First-principles data

wurtzite aluminium nitride (P6_3mc), K_Al defect, total magnetization (μB): 1 for q = -1, 0 for q = -2 | HSE06 (remark: such energies were too low in their lab check) | vertical emission energy for radiative capture of an electron by the defect in charge state -1: 2.52 eV | vertical defect-to-conduction-band transition energy, initial charge -2: 4.17 eV | photon energy of vertical emission on hole capture at charge -2, if radiative: 1.42 eV | E_opt (vertical), hole photoionization to the valence band from charge -1: 3.07 eV
wurtzite GaN (P63mc), Fe on Ga's site next to In on Ga's site, net spin 5 μB at charge 0 and 4 μB at charge -1, in a metastable form at charge -1 | HISS (remark: such values missed their lab check) | vertical emission energy for radiative capture of an electron by the defect in charge state 0: 0.66 eV | vertical defect-to-conduction-band transition energy, initial charge -1: 1.89 eV | photon energy of vertical emission on hole capture at charge -1, if radiative: 2.17 eV | E_opt (vertical), hole photoionization to the valence band from charge 0: 3.40 eV
cubic yttrium(III) oxide, Ni_Y defect, Y site, CN = 6 (O), d_avg = 2.28 Å, M = 1 μB (q = -2), 0 μB (q = -3), metastable at q = -2 | r²SCAN (remark: it has rearranged away from the named sites; the host also self-traps holes; such energies were too low in their lab check) | photon energy of vertical emission on hole capture at charge -3, if radiative: 2.95 eV
4H-SiC (P63mc), O on C's site next to interstitial H, on the hexagonal site of C, net spin 0 μB at charge +3 and 1 μB at charge +2 | DD-r²SCAN (remark: one charge is never the lowest (negative U); the pair isn't bound at some charges; such values missed their lab check) | vertical emission energy for radiative capture of an electron by the defect in charge state +3: 1.16 eV | vertical defect-to-conduction-band transition energy, initial charge +2: 2.97 eV | photon energy of vertical emission on hole capture at charge +2, if radiative: 0.53 eV | E_opt (vertical), hole photoionization to the valence band from charge +3: 2.34 eV
beta-gallia, Vac_Ga–Zr_Ga center, first Ga site 4-coordinate by O, mean 1.84 Å, second Ga site 4-coordinate by O, mean 1.84 Å, spin-only moments 1 μB (charge -1) and 0 μB (charge -2), charge -1 in a higher-lying local minimum | r²SCAN (remark: it has rearranged away from the named sites; one charge is never the lowest (negative U); such energies were too low in their lab check) | vertical emission energy for radiative capture of an electron by the defect in charge state -1: 1.21 eV
beta-trisilicon tetranitride, P_Si–P_Si center, total magnetization (μB): 1 for q = -1, 0 for q = -2 | HSE06 (remark: it has rearranged away from the named sites; one charge is never the lowest (negative U); such energies were too low in their lab check) | vertical emission energy for radiative capture of an electron by the defect in charge state -1: 0.19 eV | vertical defect-to-conduction-band transition energy, initial charge -2: 2.82 eV | photon energy of vertical emission on hole capture at charge -2, if radiative: 2.95 eV | E_opt (vertical), hole photoionization to the valence band from charge -1: 5.57 eV
HfO2 (Pca21), N on O's site, on the O site with 3 Hf neighbours at a mean 2.10 Å, net spin 1 μB at charge 0 and 0 μB at charge -1, in a metastable form at charge -1 | HISS (remark: such values missed their lab check) | vertical emission energy for radiative capture of an electron by the defect in charge state 0: 2.62 eV | vertical defect-to-conduction-band transition energy, initial charge -1: 5.25 eV | photon energy of vertical emission on hole capture at charge -1, if radiative: 1.72 eV | E_opt (vertical), hole photoionization to the valence band from charge 0: 4.35 eV
quartz (silicon dioxide) (P3_221), C_Si–Al_Si center, total magnetization (μB): 2 for q = +1, 1 for q = 0 | r²SCAN (remark: such energies were too low in their lab check) | vertical emission energy for radiative capture of an electron by the defect in charge state +1: 5.94 eV | E_opt (vertical), hole photoionization to the valence band from charge +1: 0.67 eV
cubic Sc2O3 (Ia-3), Al on Sc's site, on the Sc site with 6 O neighbours at a mean 2.12 Å, net spin 1 μB at charge +1 and 0 μB at charge 0, in a metastable form at charge +1 | DD-r²SCAN (remark: such values missed their lab check) | vertical emission energy for radiative capture of an electron by the defect in charge state +1: 4.27 eV | E_opt (vertical), hole photoionization to the valence band from charge +1: 2.44 eV
diamond (carbon), Vac_C–B_C center, total magnetization (μB): 0 for q = +1, 1 for q = 0 | DD-r²SCAN (remark: such values missed their lab check) | vertical emission energy for radiative capture of an electron by the defect in charge state +1: 4.68 eV | vertical defect-to-conduction-band transition energy, initial charge 0: 4.90 eV | photon energy of vertical emission on hole capture at charge 0, if radiative: 0.69 eV | E_opt (vertical), hole photoionization to the valence band from charge +1: 0.91 eV
A-lanthanum(III) oxide, Co_La defect, M_tot = 3 μ_B at q = -1, M_tot = 2 μ_B at q = -2, metastable state at q = -1 | HSE06 (remark: it has rearranged away from the named sites; such energies were too low in their lab check) | vertical emission energy for radiative capture of an electron by the defect in charge state -1: 0.49 eV | vertical defect-to-conduction-band transition energy, initial charge -2: 2.78 eV
HfZrO4 (Pc), vacancy of Hf, net spin 1 μB at charge -1 and 0 μB at charge -2 | r²SCAN (remark: the host also self-traps holes; such energies were too low in their lab check) | photon energy of vertical emission on hole capture at charge -2, if radiative: 0.12 eV | E_opt (vertical), hole photoionization to the valence band from charge -1: 2.55 eV